crystal & symmetry & case & theory & result \\
\hline
SrCF & C2/m & -4.5% equibiaxial strain in (001) & HSE06 & volume per atom 17.0 Å³/atom \\
Al6N2P3Sb & Pm & - & MACE-MPA-0 (machine-learned potential) & minimum optical phonon frequency ω_min at the Γ point (imaginary modes negative) 67.92 1/cm \\
Ni12Fe3Mn & P4/mmm & - & HISS & calculated band gap 0.00 eV \\
In3PtLaMg & Pmma & -4.5% equibiaxial strain in (001) & PBEsol & volume per atom 21.5 Å³/atom \\
CuAgBaSe2 & Cmme & - & HSE06 & formation energy from the elements -1.03 eV/atom \\
InGaZnO4 & R3m & +3% shear strain between [11-20] and [1-100] & HSE06 & average nearest-neighbour interatomic distance 1.983 Å; shortest center-to-vertex distance in the Zn coordination polyhedron 1.984 Å; longest Zn–neighbour distance in the first coordination sphere 2.001 Å \\
PdTiSc2 & P4/mmm & with the lattice vectors of Sc2ZrPd & PBEsol & C44 49.01 GPa; VRH Poisson's ratio 0.279; longitudinal sound velocity vl (polycrystalline) 4.855 km s⁻¹; shear sound speed (polycrystalline) 2.686 km s⁻¹; θD from elastic constants 328.4 K \\
HgMgTe2 & C2/c & - & LDA & formation energy from the elements -0.44 eV/atom \\